Calculated properties

LiBaSb [P63/mmc, #194] by r2SCAN with the gap of HSE06, with independent particles => imaginary part of the film's refractive index at 365 nm 1.55, 365 nm refractive index (RI) of the film 2.40